Calculated properties

crystal  symmetry  system  functional  electron work function [eV]
PtSi2  Cmce, No. 64  (311) surface  DFT (r2SCAN)  4.82
AcAl2  Fd-3m, No. 227  (331) surface  DFT (r2SCAN)  2.91
Nb2Se3  P2_1/m, No. 11  (10-1) surface  DFT (r2SCAN)  4.80
CoPt2Zn  P4/mmm, No. 123  (111) surface  DFT (r2SCAN)  4.94